Computed values

- gaseous PtS⁺, quartet, cation of: platinum monosulfide: PBE0-D3(BJ)//ωB97X-D3(BJ) (remark: the doublet is spin-contaminated, so the true gap may differ much) doublet-state electronic energy with respect to the quartet state 0.16 eV
- InGaZnO4 [P2/m], zinc-on-indium antisite (Zn_In), cation-ordered model, 6-fold O-coordinated In site, mean neighbour distance 2.19 Å, spin moment 1 μB at charge 0 and 0 μB at charge -1, higher-energy local minimum at charge -1: DD-r²SCAN transition level ε(-1/0) measured from the VBM 1.08 eV, transition level ε(-1/0) measured down from the CBM 3.01 eV
- α-cristobalite SiO2(101) with 4.9 single silanols per nm², surface O atom (bonded to H and Si, and to Nb of the adsorbate; donating an H bond to O; 0.2 Å below the adsorbate-free surface's top heavy atom) beside intact adsorbed NbCl5, coverage 0.61 per nm²: PBEsol ΔSCF on r²SCAN+rVV10 geometries (remark: its lab check passed, but had no case like this) E_B(O 1s) (adsorbate-free surface E_vac = 0, calibrated to one experimental line) 538.94 eV, O 1s core-level shift with respect to the substrate line 1.00 eV
- In(OH)2(H2O)-PH2 + H2O2 reaction in water (In–P bond oxidation, cluster model of InP), multistep oxidation in 1 M etchant with 3 extra explicit solvent waters: r²SCAN-D4/SMD//B3LYP-D4 (remark: this method missed its lab check; the change with temperature is unreliable; the metal has fewer neighbors than in many solids, so may react far more easily than its film; the metal may hold too few waters; ωB97M-V's barriers on metals are below measured ones) log10 of the Eyring rate constant per bond (s⁻¹) at 80 °C and 1 M etchant 1.5
- bare, unpassivated NiSi(010) (space group No. 62, Pnma setting, b shortest), C atom (bonded to H and 2 C) of intact adsorbed benzene, areal coverage of 0.89 per square nanometer: r²SCAN ΔSCF on r²SCAN+rVV10 geometries (remark: not checked against measurements; the thin slab distorts; the surface is metastable, as it has a lower form) core-level C 1s binding-energy shift (relative to C bonded to H and 2 C in gaseous C6H6, after adding the adsorbate-free surface's work function) -1.51 eV, initial-state part of the C 1s shift (relative to C bonded to H and 2 C in gaseous C6H6, after adding the adsorbate-free surface's work function) 2.20 eV, final-state (screening) part of the C 1s shift (relative to C bonded to H and 2 C in gaseous C6H6, after adding the adsorbate-free surface's work function) -3.71 eV
- MgO [Fm-3m], substitutional aluminum impurity at the magnesium site (Al_Mg), lowest formation energy configuration for each q: DD-r²SCAN (remark: not checked against measurements) relaxation volume for q = +1, E_F at the VBM -3.4 Å3, Ω_rel for q = +1 with E_F at the conduction-band minimum 7.0 Å3, dΔE_f/dε for (001) in-plane biaxial strain (positive in tension), q = +1, ε_F = 0 at the VBM 54 meV/%, dE^f/dε under [110] uniaxial tension, charge state +1, E_F = E_V 25 meV/%
- gas-phase dissociative ionization e⁻ + SnH3(iPr) → SnH2(iPr) + H⁺ + 2 e⁻: ωB97M-V//ωB97X-D3(BJ) (remark: not checked against measurements) thermodynamic threshold energy at 0 K 16.66 eV
- wurtzite AlN, substitutional carbon impurity at the aluminum site (C_Al), uncharged, 1 unpaired e⁻, carbon in a relaxed off-site position, directional average: HSE06 (partly with r²SCAN force constants) + T-matrix and Boltzmann transport (remark: the same calculation in r2SCAN missed its lab check; leaves out scattering by the defect's spin or reorientation) lattice thermal conductivity (LTC) with 1 × 10^17 defects/cm^3 at room temperature 340 W/(m·K), 300 K lattice thermal conductivity at a defect density of 1E18 cm-3 336 W/(m·K), κ_lat(300 K) at a defect concentration of 1×10¹⁹ cm⁻³ 308 W/(m·K), phononic thermal conductivity at room temperature with 1 × 10²⁰ defects per cubic centimeter 195 W/(m·K), κ_L at room temperature with 1 × 10²¹ defects/cm³ 76.4 W/(m·K)
- OH⁻-mediated Ga–As bond scission in the GaAs model cluster Ga(OH)2(H2O)-AsH2 in water, 3 additional explicit water molecules, 1 M etchant, hydrolysis: ωB97M-V/C-PCM//B3LYP-D4 (remark: this method missed its lab check; the change with temperature is unreliable; the metal has fewer neighbors than in many solids, so may react far more easily than its film; the metal may hold too few waters; ωB97M-V's barriers on metals are below measured ones) log10 of the Eyring rate constant per bond (s⁻¹) at 80 °C and 1 M etchant 1.2
- OH-terminated amorphous Al2O3 (7.2 OH nm⁻²), reaction O-H* + InMe3 → O-InMe2* + CH4 (InMe3 = trimethylindium), 1.11 nm² surface unit cell, gas-phase pressure of 10 Pa: transition-state theory on rev-vdW-DF2//r²SCAN+rVV10 (remark: this method missed its lab check on sticking probabilities; one patch of a glass that a learned potential made; the slab has a lower form; with estimated vibrations) log10 of the reverse rate constant in s⁻¹ at 250 °C -2.3, log10 of the reaction probability per impingement at T = 250 °C 0.0
- the third intermediate in the aqueous cleavage of the Ti-O bond of Ti(OH)3-OTi(OH)3 (a cluster model of TiO2) by HO2⁻ (keeping its O-O bond), 3 further explicit waters, etchant at 1 mol/L, a path on which the metal first binds the new group; at this point: with the bond whole and a new group other than water on the metal: B3LYP-D4/C-PCM internuclear distance of the scissile Ti–O bond to the leaving group 1.830 Å
- clean TiN(100), reaction Mo(cht)(CO)3 → C10H7MoO3* + H* (by C-H scission, on the surface's metal atoms; Mo(cht)(CO)3 = tricarbonyl(cycloheptatriene)molybdenum) at a full inhibitor layer of acetic acid (bound by AcOH → C2H3O2* + ½ H2; 5.6 per nm²), less one molecule per cell,, 1.78 nm² surface unit cell: optB88-vdW//r²SCAN+rVV10 (remark: not checked against measurements) apparent activation energy relative to the separated reactants 1.19 eV, barrier height measured from the adsorbed state 2.44 eV, shift of the transition-state energy by the inhibitor, inhibited less uninhibited surface, each at its best site 1.64 eV, final-state energy with products adsorbed, relative to reactants at infinite separation 1.14 eV